Simulation summary

HSE06 predicts that Mg2Cr3VS8 (R-3m) has a calculated band gap of 2.0 eV.
r²SCAN gives Bi2Si2O7 (C2/m) a mean Bader charge (Bi) of 2.08 e, a mean Bader charge (Si) of 3.32 e and a mean Bader charge (O) of -1.54 e.
r²SCAN predicts that the Y-Zr-Ag compound YZrAg6 (Pmm2) has a nearest neighbours (Ag–Ag) of 2.86 Å, a nearest neighbours (Zr–Ag) of 2.91 Å and a nearest neighbours (Y–Ag) of 2.99 Å.
HSE06 predicts that CuMn2(PO4)2 (P-1) has a sizes of the largest moments within atomic spheres (Mn) of 4.21 μB and a sizes of the largest moments within atomic spheres (Cu) of 0.75 μB.
r²SCAN+rVV10 gives Tl2InUTe4 (thallium indium uranium telluride) (P2/m) a calculated band gap of 0.0 eV.
r²SCAN predicts that Rb2KF6 (Pm) has an electron mass (normal to the ab plane) of 2.0 m_e and an electron mass (along b) of 33 m_e.
r²SCAN predicts that the Ta-Pt-Cu compound Ta2PtCu (Pmm2) has an electrons per atom (filled shells, Ta 5d) of 4.0, a band centre from the Fermi level (filled shells, Ta 5d) of -2.78 eV, an electrons per atom (filled shells, Pt 5d) of 8.9, a band centre from the Fermi level (filled shells, Pt 5d) of -4.22 eV, an electrons per atom (filled shells, Cu 3d) of 9.6 and a band centre from the Fermi level (filled shells, Cu 3d) of -3.63 eV.
r²SCAN+U gives RaV2F6 (radium vanadium fluoride) (P-31m) a volume of 17 Å³/atom.
r²SCAN gives Sc8Se (scandium selenide) (P-62m) a field gradient Vzz (Se) of -9.61 ×10²¹ V/m² and a field gradient's asymmetry (Se) of 0.00.
r²SCAN gives Sr4MnN4 (strontium manganese nitride) (Pnma) a mean Bader charge (Sr) of 1.43 e, a mean Bader charge (Mn) of 0.95 e and a mean Bader charge (N) of -1.67 e.
r²SCAN predicts that Ni4As (nickel arsenide) (I4/m) has a mean Bader basin volume (Ni) of 10.3 Å³ and a mean Bader basin volume (As) of 13.9 Å³.
r²SCAN gives the Sr-Pd-Al compound Sr3Pd2Al (P21/c) a field gradient Vzz (Al) of 2.17 ×10²¹ V/m², a field gradient's asymmetry (Al) of 0.15, a quadrupole coupling size (Al) of 7.70 MHz and a highest NQR line (Al) of 2.30 MHz.
r²SCAN+rVV10 predicts that AgInTiTe3 (silver indium titanium telluride) (P21/m) has a plasma frequency of 0.42 eV, a rms Fermi velocity of 1.60 ×10⁵ m/s, a resistivity times mean free path of 510 ×10⁻¹⁶ Ω m², a lowest plasma frequency of 0.29 eV, a highest plasma frequency of 0.58 eV and a resistivity times mean free path along best axis of 296 ×10⁻¹⁶ Ω m².
r²SCAN predicts that BaInGaF6 (barium indium gallium fluoride) (P3m1) has an electron mass (in the ab plane) of 0.75 m_e and an electron mass (along c) of 0.90 m_e.
r²SCAN predicts that CaPd3Rh4O12 (calcium palladium rhodium oxide) (Im-3) has a unscreened plasma energy of free electrons of 1.52 eV, a sunlight absorbed by an opaque piece of 65 %, a daylight through a 10 nm film of 43 % and a mean interband ε2 from 800 to 2500 nm of 7.7.
r²SCAN predicts that the 193Ir Mössbauer effect in Zr-Ir-In compound Zr6IrIn2 (P-62m) has an isomer shift against Ir metal (Ir) of 2.64 mm/s.